Formula & Symmetry & System & Functional & Remark & Result \\
\hline
wurtzite ZnO alloyed with Li and Al at 16.7% and 16.7% of the cation sites, respectively & - & stress-free, one quasi-random Zn32Li8Al8O48 cell & r²SCAN & not checked against measurements & electromechanical coupling coefficient k_t² 9.2 % \\
gas-phase reaction of Co(CO)$_3$ with Si$_2$H$_6$ giving the oxidative-addition product Co(SiH$_3$)$_2$(CO)$_3$ & - & - & transition-state theory with Eckart tunneling on ωB97M-V//ωB97X-D3(BJ) & this method missed its lab check on rates; overstated, as the saddle lies below the reactants; may be far slower at low pressure & log10(k$_∞$/cm³ molecule⁻¹ s⁻¹) at 100 °C -11.6; log10(k$_∞$/cm³ molecule⁻¹ s⁻¹) at 200 °C -12.2; log10(k$_∞$/cm³ molecule⁻¹ s⁻¹) at 300 °C -12.5; log10(k$_∞$/cm³ molecule⁻¹ s⁻¹) at 400 °C -12.7 \\
amorphous InGaZnO4 of low density (5.24 g/cm³) & - & Zn atom (neighbours O at 1.93, 1.95 and 1.99 Å; H at 1.72 Å; nearest metal Zn at 2.85 Å; 1.72 Å from the defect) at an O vacancy holding one H (charge -1; as H on metal; the missing O was bonded to 2 In and 2 Zn; nearest metals Zn at 2.1 Å, In at 2.2 Å, In at 2.3 Å, Zn at 2.3 Å and Ga at 3.4 Å) & r²SCAN & such values missed their lab check; a learned potential made the glass; it may ionize in a larger cell; metals trap two of the electrons, and in HSE06 such forms are almost never as stable as charge +1 & QCC C_Q for Zn-67 16.3 MHz; quadrupolar asymmetry 0.82 \\
amorphous InZnO_x (In/Zn = 1/1) & - & O atom (bonded to 2 In and 1 Zn; 2.89 Å from the defect) at an O vacancy (charge +2; the missing O was bonded to 3 In and 1 Zn; nearest metals In at 2.1 Å, Zn at 2.5 Å, In at 2.6 Å, In at 2.6 Å and In at 3.5 Å) & r²SCAN & not checked against measurements; a learned potential made the glass; includes a lasting rearrangement of the glass; without the cell's charged background, about 0.2 eV higher per unit of positive charge; with the core hole its sign may differ & ΔE$_B$(O 1s, initial state) with respect to the pristine-film O average -0.62 eV; initial-state O 1s core-level binding energy shift relative to the same atom in the defect-free structure -0.14 eV \\
Si-Si bond-breaking attack of NH$_2$O⁻(aq) on the Si(SiH$_3$)$_2$(OH)-SiH$_3$ cluster model of silicon & - & 3 further explicit waters, etchant at 1 mol/L, associative path & ωB97M-V/C-PCM//B3LYP-D4 & this method missed its lab check & ΔG$_{RC}$ relative to isolated reactants (T = 25 °C) -28.3 kJ mol⁻¹; G$_{rel}$ of the Si–O bond-forming, H-transfer transition state TS1 (25 °C, zero at separated reactants) 6.9 kJ mol⁻¹; ΔG of the first intermediate (adduct) vs. separated reactants at 25 °C -12.9 kJ mol⁻¹; Gibbs free energy of TS2 (Si–Si bond cleavage) relative to the separated reactants at 25 °C 6.8 kJ mol⁻¹; relative Gibbs energy ΔG of INT2 (bond cleaved, incoming group bound to the central atom, 25 °C, separated reactants as zero) -9.0 kJ mol⁻¹; ΔG(separated reactants → H-transfer TS3) at 25 °C -4.5 kJ mol⁻¹ \\
the gas-phase dissociative electron attachment e⁻ + Hf(EtCp)(NMe2) → Hf(EtCp)⁻ + NMe2 & - & - & ωB97M-V//ωB97X-D3(BJ) & not checked against measurements; spin-contaminated; a ground state's spin is unsure & thermochemical onset at 0 K 3.64 eV \\
gaseous SiCl2(NH3) & - & name: amminedichlorosilicon & ωB97M-V without VV10//ωB97X-D3(BJ) & - & dipole moment μ 5.48 D \\
CuAl$_2$ & I4/mcm & randomly placed Al vacancies, 11.9 per 100 lattice sites, or 18% of the Al sites & GGA-PBEsol & the lattice partly rebuilt itself on relaxing; a cell changed shape, which a film might not allow & r.m.s. atomic displacement √⟨u²⟩ relative to the lattice sites 0.97 angstrom; largest principal strain against the perfect crystal at equal volume (in any cell, uncertain by up to 2 points) 17.6 % \\
pristine (001) facet of monoclinic-phase WO$_3$ & - & ordered monolayer of the alcohol C4H10O (R-OH → RO* + H*, R = butyl, H* on a surface anion), 3.69 molecules per nm², 2 per cell & r2SCAN+rVV10 on rev-vdW-DF2 geometries & not checked against measurements; protons moved, so the layer isn't quite the equation's product & grafting energy per molecule from the vapour onto the ungrafted surface (favourable when negative) -1.59 eV \\
substitutional Ru on Mo sites at the (112)[1-10] symmetric tilt grain boundary of C11b-MoSi$_2$ & - & one solute atom per 0.82 nm² & GGA-PBEsol & not checked against measurements & segregation energy at the most stable site, relative to a substitutional site in bulk MoSi$_2$ (negative = favorable segregation) -0.39 eV \\
gas-phase dissociative electron attachment e⁻ + WO(NMe2)2 → WO(NMe2)⁻ + NMe2 & - & - & ωB97M-V//ωB97X-D3(BJ) & not checked against measurements; a ground state's spin is unsure & thermochemical onset at 0 K 2.95 eV \\
rutile SnO2 & P42/mnm & vacancy of O, charge 0, atom: Sn with 5 O at 2.07 to 2.08 Å, 2.0 Å from the defect & r²SCAN & the vacancy's electrons may be shared out unevenly & net Bader charge on Sn in the ground state 2.12 e; Bader charge difference Δq of Sn (defective minus pristine crystal) -0.46 e \\
TiN(111) slab with NH groups filling all the positions that would continue the N sublattice & - & bis(ethylcyclopentadienyl)ruthenium adsorbed, 0.93 nm² cell & transition-state theory on rev-vdW-DF2//r2SCAN+rVV10 & not checked against measurements & activation energy for molecular desorption from the Arrhenius equation at 250 °C 0.78 eV; log10(k$_{des}$/s⁻¹) for molecular desorption at 150 °C 8.2; log10(k$_{des}$/s⁻¹) for molecular desorption at 250 °C 10.0; log10(k$_{des}$/s⁻¹) for molecular desorption at 350 °C 11.2; log10(k$_{des}$/s⁻¹) for molecular desorption at 450 °C 12.0 \\
gas-phase dissociation BCl3(thf) → BCl3 + THF & - & thf: tetrahydrofuran & r2SCAN-D4//ωB97X-D3(BJ) & not checked against measurements & dissociation energy at 0 K 0.69 eV \\
Cu(111) with Zn in a quarter of its top layer & - & - & RPBE & the added element's arrangement is assumed & E$_{vac}$ − E$_F$ 4.43 eV \\
gas-phase dissociative ionization e⁻ + TaF4(OSiMe3) → TaF4 + OSiMe3⁺ (rearranged) + 2 e⁻ & - & - & B2GP-PLYP-D3(BJ)//ωB97X-D3(BJ) & not checked against measurements & thermochemical onset at 0 K 11.58 eV \\
an intermediate of the gas-phase ligand exchange WO2Cl2 + AlI3 → WO2ClI + AlClI2 & - & singlet, with both the old and the new bonds & ωB97X-D3(BJ) & - & distance between the Al and Cl atoms that become bonded in the reaction 2.21 angstrom; Mayer bond order (MBO) of the Al–Cl bond created during the reaction 0.81 \\
Si2N2O on Si(001) & - & Si dangling bond (backed by three Si, a centre of the Pb family) near the interface, 0.8 Å into the Si from interface 1, total charge 0, reaction: Si• + H2 → Si-H + H & r2SCAN + transition-state theory with a kT/h prefactor & one path at one site in one model; the released atom ends up bonded, not free; an end point may not be fully relaxed; more than one step, with one saddle converged; the products have a lower arrangement; the same calculation in HSE06 missed its lab check & log10 k_−1 (k_−1 in s⁻¹, reverse step, ZPE-corrected) at 125 °C 5.9; log10 k_−1 (k_−1 in s⁻¹, reverse step, ZPE-corrected) at 400 °C 9.0 \\
Al$_3$Ni & Pnma & 0.2 at.% excess Ni & r2SCAN + transition-state theory with r2SCAN vibrations & this method missed its lab check on diffusion in compounds; leaves out a mechanism that could be faster; a lower path may exist & diffusion activation energy Q in the a direction at 300 °C for net transport of entire formula units (not tracer diffusion) 1.83 eV; log10 of the mass-transport (not tracer) diffusion coefficient of whole formula units in cm²/s at 100 °C along the a axis -26.9; log10 of the mass-transport (not tracer) diffusion coefficient of whole formula units in cm²/s at 300 °C along the a axis -18.2; log10 of the mass-transport (not tracer) diffusion coefficient of whole formula units in cm²/s at 400 °C along the a axis -15.8; pre-exponential factor of the net-transport (non-tracer) diffusion coefficient of whole formula units along the a axis 0.008 cm²/s; activation volume for net-transport (non-tracer) diffusion of whole formula units along the a axis 0.83 atomic volumes \\
dissociation of C$_5$H$_8$O$_2$ into H⁺ and C$_5$H$_7$O$_2$⁻ in aqueous solution & - & ligand, in any protonation state: acetylacetonate & ωB97M-V/SMD//B3LYP-D4 with no outer waters and a literature proton hydration energy & this method missed its lab check; the method's mean absolute error on like measurements is 3.0 log units & pKa value at 25 °C 12.7; ΔG° of reaction at 25 °C 72.5 kJ mol⁻¹ \\
the reaction SiH2OC(CH3)(CHC(CH3)(O))* → acac* + SiH2* on Ir(211) & - & acac: acetylacetonate & harmonic transition-state theory on optB88-vdW//rev-vdW-DF2 & the same calculation in rev-vdW-DF2 missed its lab check on barriers; a pose with a barely broken bond is lower; the saddle has no imaginary mode on a rigid slab; the barrier may be too low, as DFT didn't follow the whole path & log10 of the forward rate constant in s⁻¹ at 200 °C 5.2; log10 of the forward rate constant in s⁻¹ at 300 °C 6.5; log10 of the forward rate constant in s⁻¹ at 400 °C 7.5 \\
dissociative electron attachment to gas-phase HfF$_3$Cl yielding HfF$_3$⁻ + Cl & - & - & B2GP-PLYP-D3(BJ)//ωB97X-D3(BJ) & not checked against measurements & thermochemical onset at 0 K 4.07 eV \\
gaseous Al(py)Br3 & - & from the crystal with space group P21/c, 4 formula units per primitive cell & rev-vdW-DF2 & - & μ 9.07 D; d$_{avg}$(Al–Br) 2.292 angstrom; d$_{avg}$(Al–N) 1.992 angstrom \\
an antiparallel bilayer of WS2 on MoS2 in AbA BaB stacking & - & sites lettered from the bottom, anions in capitals, strained to a common lattice, doped by two symmetric gates, carriers at 300 K, atoms held fixed & LDA & not checked against measurements & layer-resolved hole fraction (layer 1 from the bottom, n$_h$ = 3×10¹³ cm⁻²) 0.46; layer-resolved hole fraction (layer 2 from the bottom, n$_h$ = 3×10¹³ cm⁻²) 0.54; layer-resolved hole fraction (layer 1 from the bottom, n$_h$ = 1×10¹³ cm⁻²) 0.45; layer-resolved hole fraction (layer 2 from the bottom, n$_h$ = 1×10¹³ cm⁻²) 0.55; layer-resolved hole fraction (layer 1 from the bottom, n$_h$ = 0.3×10¹³ cm⁻²) 0.45; layer-resolved hole fraction (layer 2 from the bottom, n$_h$ = 0.3×10¹³ cm⁻²) 0.55 \\
W$_2$C & P-31m & titanium diffusing by the vacancy mechanism, on W's site, paired with a vacancy of W & r²SCAN & this method missed its lab check & extrinsic diffusion activation energy (fixed vacancy concentration) 3.02 eV \\
gas-phase dissociative ionization e⁻ + AlMe(OH2) → Al(OH2) + CH3⁺ + 2 e⁻ & - & - & ωB97M-V//ωB97X-D3(BJ) & not checked against measurements; a structure keeps a stray imaginary mode & thermochemical onset at 0 K 12.83 eV \\
ligand redistribution WCl$_5$(g) + SiH(CH$_3$)$_3$(g) → WHCl$_4$(g) + SiCl(CH$_3$)$_3$(g) & - & - & transition-state theory with Eckart tunneling on ωB97M-V//ωB97X-D3(BJ) & not checked against measurements; strong spin-orbit coupling is left out & log10 of the reaction efficiency k/k$_{coll}$ at 100 °C in the high-pressure limit -8.5; log10 of the reaction efficiency k/k$_{coll}$ at 200 °C in the high-pressure limit -7.9; log10 of the reaction efficiency k/k$_{coll}$ at 300 °C in the high-pressure limit -7.5; log10 of the reaction efficiency k/k$_{coll}$ at 400 °C in the high-pressure limit -7.1 \\
aqueous oxidation of the Si-Si bond of Si(BH3⁻)(SiH3)(OH)-SiH3 (a cluster model of silicon with boron) by peracetic acid & - & 3 further explicit waters, etchant at 1 mol/L, one-step oxidation & PBE0-D3(BJ)/SMD//B3LYP-D4 & this method missed its lab check & ΔG$_{RC}$ relative to isolated reactants (T = 25 °C) 14.2 kJ mol⁻¹; Gibbs energy of the transition state relative to the separated reactants (2 Si-O bonds form, Si-Si breaks, O-O breaks and 5 H transfers, 25 °C) 92.1 kJ/mol; Gibbs energy ΔG of the post-reactive complex relative to the reactants at infinite separation (25 °C) -485.2 kJ mol⁻¹ \\
molybdenite (MoS$_2$) & P6$_3$/mmc & fluorine at the sulfur position paired with the hydrogen interstitial, 2H polytype, at the measured lattice, charge 0, Cs symmetry, local vibrational mode: the 2nd highest of 3 & GGA-PBEsol & - & harmonic frequency 780 cm-1 \\
polar orthorhombic (Pca21) HfO2 with Nd on 6.25% of the cation sites and compensating vacancies on 1.56% of the O sites & - & stress-free, one quasi-random Hf30Nd2O63 cell & HSE06 & not checked against measurements & unit-cell parameter a 5.274 angstrom; unit-cell edge b 5.058 angstrom; unit-cell dimension along the c axis 5.101 angstrom \\
sapphire (Al$_2$O$_3$) & - & tin at the aluminum position, in its lowest form at each charge & HSE06 & not checked against measurements & lowest principal elastic dipole moment at charge -1 and E$_F$ = E$_v$ (positive sign: defect expands the lattice) 13.0 eV; intermediate principal double-force moment of the defect (elastic dipole, positive = expansive), charge -1, Fermi level at the top of the valence band 35.1 eV; largest principal elastic dipole component, q = -1, Fermi level referenced to and set at the VBM (positive sign for lattice dilation) 35.1 eV \\
HCO(ads) on O-precovered Mo(110) with an O areal density of 10.7 × 10^14 cm⁻² & - & 1.12 nm² cell & rev-vdW-DF2 & the layer has a lower arrangement that the search missed & shortest C–Mo bond length between adsorbate and surface 2.11 angstrom; shortest O–Mo bond length between adsorbate and surface 2.16 angstrom; C-H bond length of the adsorbed species 1.10 angstrom; C-O bond length of the adsorbed species 1.38 angstrom \\